orthorhombic As2 Cr1 Cu1 Sr1 (F222) by PBEsol+DMFT -> max. long-lived d moment (PM state) 3.120 μB, max. d-shell μ_inst 3.485 μB
tetragonal F2 Fe2 O1 Se2 Sr2 (I4/mmm), at a pressure of 12 GPa by PBEsol+DMFT -> max. long-lived d moment (PM state) 3.763 μB, max. d-shell μ_inst 3.797 μB
orthorhombic C1 Hf1 N1 Ti1 (Pmma) by PBEsol+DMFT -> max. long-lived d moment (PM state) 0.088 μB, max. d-shell μ_inst 1.480 μB, mass enhancement m*/m 1.089
orthorhombic Ru1 Ta5 (Cmmm) by PBEsol+DMFT -> max. long-lived d moment (PM state) 0.002 μB, max. d-shell μ_inst 1.514 μB, mass enhancement m*/m 1.013